Computed values

Within HISS, substitutional nitrogen (N_O) with additional hydrogen near the a-Al<sub>2</sub>O<sub>3</sub>/a-InGaZnO<sub>4</sub> heterointerface (a-InGaZnO<sub>4</sub> side of interface 1, d = 0.2 Å) (remark: one site in one model; a metastable level in HSE06; the glass itself may hold the carrier; the passivant doesn't stay bonded at the defect; includes a wider rearrangement of the stack; the same calculation in HSE06 missed its lab check) is found to have an ε(+3/+2) − E<sub>VBM</sub>, a-InGaZnO<sub>4</sub> of 2.73 eV and an ε(+2/+1) − E<sub>VBM</sub>, a-InGaZnO<sub>4</sub> of 2.56 eV.
Within TASK, V_O + N near the interface of a-SiO<sub>2</sub> on a-InGaZnO<sub>4</sub> (a-InGaZnO<sub>4</sub> side of interface 1, d = 1.3 Å) (remark: one site in one model; a metastable level in HSE06; the glass itself may hold the carrier; the passivant doesn't stay bonded at the defect; includes a wider rearrangement of the stack; an unsure charge correction; the same calculation in HSE06 missed its lab check) is found to have an ε(+5/+4) − E<sub>VBM</sub>, a-InGaZnO<sub>4</sub> of 0.84 eV.
Within TASK, substitutional tin (Sn_Ga) near the interface in an amorphous HfO<sub>2</sub>-on-InGaZnO<sub>4</sub> stack, both layers amorphous (a-InGaZnO<sub>4</sub> side of interface 1, d = 1.2 Å) (remark: one site in one model; one charge is only metastable; includes a wider rearrangement of the stack; an unsure charge correction; the same calculation in HSE06 missed its lab check) is found to have an ε(+1/0) − E<sub>VBM</sub>, a-InGaZnO<sub>4</sub> of 4.30 eV.